Simulation summary

PBE+U run on LiYCr3O8 (P3m1) finished: lattice parameter a = 5.846 Å, unit-cell edge length c = 4.960 Å
DFT-r2SCAN run on tetragonal lead chloride (P4_2/mnm) finished: volumetric mass density = 4.583 g/cm³, average nearest-neighbor distance = 2.889 Å, lattice parameter a = 6.745 Å, unit-cell edge length c = 4.429 Å, ⟨dNN⟩ (Pb site, 6-fold coordination) = 2.900 Å [expt.: PbCl2 (Pnma): density 5.85 g/cm³ (specific gravity)]
HSE06@PBE run on chalcopyrite MgSiP2 (I-42d), +3% biaxial strain in the (001) plane, other dimensions held finished: computed minimum direct band gap = 2.030 eV [expt.: unstrained MgSiP2 (chalcopyrite, I-42d): band gap 2.03 eV (298 K, pseudodirect, E perpendicular to c, photoconductivity)]
DFT-HSE06 run on trigonal ScGaAlN3 (P3m1), +3.6% shear, axes [1-100] and [11-20] finished: computed minimum direct band gap = 3.061 eV